Calculations on a neutral Sb vacancy defect (site 1 of 2) in BiSbSeTe2 (Cm, monoclinic) (supercell of 30 atoms) with r2SCAN+D3(BJ) yield a mean radial displacement of the defect's first coordination shell (positive outward) of 0.003 angstrom and a largest atomic shift in the host crystal of 0.232 angstrom.

Calculations on a sheet of WSTe (R3m, rhombohedral) (layer count 1) with r²SCAN (remark: doubtful) yield an electron affinity (EA) of 4.50 eV.

Calculations on Li4Ca4SbPAs2 (Fmm2, orthorhombic) with PET-OMAD-S (machine-learned potential) yield a B0 of 41 GPa.

Calculations on a (11-20) film of CdZnO2 (approximately 8 Å thick, indexed in the unit cell of the ordered structure) with GGA-PBEsol yield a calculated minimum direct band gap of 0.747 eV.

Calculations on a sheet of SnCuO2 (P4mm) (1 layer) with PBE+D3(BJ) (remark: doubtful) yield a WF of 5.06 eV.

Calculations on tetragonal scheelite BiVO4 (I4_1/a, tetragonal) with rSCAN (remark: doubtful: it includes the strain energy of another functional's geometry) yield a ΔHf of -2.17 eV atom⁻¹.

Calculations on Sc2Al(11-20) surface (P6_3/mmc, hexagonal) (d_slab = 4.9 Å) with GGA-PBE yield a WF of 3.39 eV.

With PBE+D3(BJ), we obtain for CdZnCl4 (C2/m, monoclinic) a volume of 23.1 Å³ per atom.